We ran r²SCAN on HSE06 geometries on Y on Hf's site next to interstitial Cu in monoclinic HfO2 (space group P21/c) (charge +1, spin 1/2, about C1 symmetry, nucleus: O with 1 Cu at 1.91 Å, 2 Hf at 2.10 to 2.18 Å and 1 Y at 2.26 Å, 1.91 Å from the atom with the most spin) and found that its ¹⁷O quadrupole coupling constant is -4.06 MHz and its N↑ − N↓ in the atom's Voronoi cell is 0.105 electrons.
We ran r²SCAN on HSE06 geometries on a Ni dopant on a Ti site in rutile TiO$_{2}$ (charge +1, spin 1/2, about C1 symmetry, nucleus: O with 1 Ni at 1.88 Å and 2 Ti at 1.90 to 2.10 Å, 2.6 Å from the atom with the most spin) (remark: this charge is never the stable one; the ground state is unsure) and found that its ¹⁷O quadrupole coupling constant is -7.07 MHz and its N↑ − N↓ in the atom's Voronoi cell is 0.026 electrons.
When Y on Al's site next to interstitial H in α-Al2O3 (space group R-3c) (charge 0, spin 1/2, about C1 symmetry, nucleus: O with 3 Al at 1.87 to 1.94 Å, 1 H at 2.03 Å and 1 Y at 2.29 Å, 2.03 Å from the atom with the most spin) is calculated with r²SCAN on HSE06 geometries (remark: this charge is never the stable one), the ¹⁷O quadrupole coupling constant is 2.81 MHz and the N↑ − N↓ in the atom's Voronoi cell is 0.067 electrons.
When Ge on La's site in hexagonal La2O3 (space group P-3m1) (charge -2, spin 1/2, about C1 symmetry, nucleus: O with 1 Ge at 1.94 Å and 3 La at 2.37 to 2.55 Å, 1.94 Å from the atom with the most spin) is calculated with r²SCAN on HSE06 geometries (remark: this charge is never the stable one), the ¹⁷O quadrupole coupling constant is -2.70 MHz and the N↑ − N↓ in the atom's Voronoi cell is 0.073 electrons.
When a pair made of a Sr dopant on a Hf site and a W dopant on a Hf site in HfZrO$_{4}$ (space group Pc) (polar orthorhombic phase, Hf and Zr in alternate (001) planes, charge +1, spin 1/2, about C1 symmetry, nucleus: O with 1 Hf at 2.08 Å, 1 O at 2.08 Å, 1 Zr at 2.10 Å and 1 Sr at 2.32 Å, with the most spin) is calculated with r²SCAN on HSE06 geometries (remark: this charge is never the stable one), the ¹⁷O quadrupole coupling constant is -9.09 MHz and the N↑ − N↓ in the atom's Voronoi cell is 0.562 electrons.
When a pair made of a Ca dopant on a Ga site and a Cl dopant on an O site in beta-Ga$_{2}$O$_{3}$ (space group C2/m) (charge +1, spin 1/2, on the O site with 3 Ga at a mean 1.91 Å and the Ga site with 6 O at a mean 2.00 Å, about C1 symmetry, nucleus: O with 3 Ga at 1.83 to 1.95 Å, 2.97 Å from the atom with the most spin) is calculated with r²SCAN on HSE06 geometries, the ¹⁷O quadrupole coupling constant is 4.13 MHz and the N↑ − N↓ in the atom's Voronoi cell is 0.049 electrons.
We ran r²SCAN on HSE06 geometries on an Ir dopant on a Zr site in monoclinic ZrO$_{2}$ (space group P2$_{1}$/c) (charge 0, spin 1/2, about C1 symmetry, nucleus: O with 1 Ir at 1.98 Å and 2 Zr at 2.08 to 2.11 Å, 1.98 Å from the atom with the most spin) and found that its ¹⁷O quadrupole coupling constant is -5.30 MHz and its N↑ − N↓ in the atom's Voronoi cell is 0.023 electrons.
We ran r²SCAN on HSE06 geometries on a Tc dopant on a Si site in low quartz (SiO$_{2}$) (charge -1, spin 2, about C2 symmetry, nucleus: O with 2 Si at 1.60 to 1.62 Å, 3.54 Å from the atom with the most spin, mean of 2 alike) and found that its ¹⁷O quadrupole coupling constant is -5.48 MHz and its N↑ − N↓ in the atom's Voronoi cell is 0.004 electrons.
We ran DD-PBE0 on HSE06 geometries on a pair made of a Ga dopant on a Mg site and an O vacancy in MgO (charge 0, spin 1/2, about C4v symmetry, nucleus: O with 6 Mg at 2.10 to 2.11 Å, 4.51 Å from the atom with the most spin, mean of 4 alike) (remark: the sign means little, as η is near 1) and found that its ¹⁷O quadrupole coupling constant is -0.17 MHz.
We ran r²SCAN on HSE06 geometries on Hf on Ge's site in alpha-quartz GeO2 (space group P3121) (charge +1, spin 1/2, about C1 symmetry, nucleus: O with 2 Ge at 1.75 Å, 2.91 Å from the atom with the most spin) and found that its ¹⁷O quadrupole coupling constant is -6.80 MHz and its N↑ − N↓ in the atom's Voronoi cell is 0.044 electrons.
When Zr on Y's site next to interstitial O in cubic Y2O3 (space group Ia-3) (charge 0, spin 1/2, on the Y site with 6 O at a mean 2.28 Å, about C1 symmetry, nucleus: O with 1 Zr at 2.12 Å, 1 O at 2.17 Å and 3 Y at 2.30 to 2.52 Å, part of the defect and with the most spin) is calculated with r²SCAN on HSE06 geometries (remark: this charge is never the stable one), the ¹⁷O quadrupole coupling constant is -9.83 MHz and the N↑ − N↓ in the atom's Voronoi cell is 0.568 electrons.
We ran r²SCAN on HSE06 geometries on a pair made of an O substitutional and an O substitutional in C (space group Fd$\bar{3}$m) (charge -1, spin 1/2, about Cs symmetry, nucleus: O with 2 C at 1.38 Å, part of the defect, 2.04 Å from the atom with the most spin) and found that its ¹⁷O quadrupole coupling constant is -12.9 MHz and its N↑ − N↓ in the atom's Voronoi cell is 0.093 electrons.
We ran r²SCAN on HSE06 geometries on a vanadium dopant on a Zn site in ZnO (charge +1, spin 1, about C3v symmetry, nucleus: O with 1 V at 1.92 Å and 3 Zn at 2.02 Å, 1.92 Å from the atom with the most spin) and found that its ¹⁷O quadrupole coupling constant is 0.11 MHz and its N↑ − N↓ in the atom's Voronoi cell is 0.036 electrons.
When a pair made of an Al dopant on a Si site and a La dopant on a Hf site in zircon-type HfSiO$_{4}$ (charge -1, spin 1/2, about C1 symmetry, nucleus: O with 1 Al at 1.75 Å and 2 Hf at 2.05 to 2.80 Å, with the most spin) is calculated with r²SCAN on HSE06 geometries, the ¹⁷O quadrupole coupling constant is -11.6 MHz and the N↑ − N↓ in the atom's Voronoi cell is 0.636 electrons.
When a pair made of a Ga dopant on a Sn site and a Nb dopant on a Sn site in cassiterite (SnO$_{2}$) (charge +1, spin 1/2, about Cs symmetry, nucleus: O with 1 Ga at 2.17 Å and 2 Sn at 2.19 to 2.21 Å, with the most spin) is calculated with r²SCAN on HSE06 geometries, the ¹⁷O quadrupole coupling constant is -9.41 MHz and the N↑ − N↓ in the atom's Voronoi cell is 0.727 electrons.
When a Ni dopant on a Ti site in tetragonal SrTiO$_{3}$ (charge -1, spin 1/2, about C1 symmetry, nucleus: O with 1 Ni at 1.92 Å, 1 Ti at 1.92 Å and 4 Sr at 2.66 to 2.79 Å, 1.92 Å from the atom with the most spin) is calculated with r²SCAN on HSE06 geometries (remark: some of the distortion may be the host's own), the ¹⁷O quadrupole coupling constant is -5.06 MHz and the N↑ − N↓ in the atom's Voronoi cell is -0.018 electrons.
We ran HSE06 on a pair made of a Ga dopant on an In site and an O interstitial in bixbyite In$_{2}$O$_{3}$ (space group Ia$\bar{3}$) (charge +1, spin 1/2, on the In site with 6 O at a mean 2.19 Å, about C1 symmetry, nucleus: O with 1 Ga at 1.96 Å and 3 In at 2.18 to 2.29 Å, 2.57 Å from the atom with the most spin) (remark: the sign means little, as η is near 1) and found that its ¹⁷O quadrupole coupling constant is 2.15 MHz and its asymmetry parameter η is 0.96.
When a pair made of a La dopant on a Zr site and an O vacancy in ZrSiO$_{4}$ (space group I4$_{1}$/amd) (charge -2, spin 1/2, about Cs symmetry, nucleus: O with 1 Si at 1.72 Å and 2 Zr at 2.08 to 2.21 Å, 4.37 Å from the atom with the most spin, mean of 2 alike) is calculated with PBEsol on HSE06 geometries (remark: the sign means little, as η is near 1), the ¹⁷O quadrupole coupling constant is 2.05 MHz.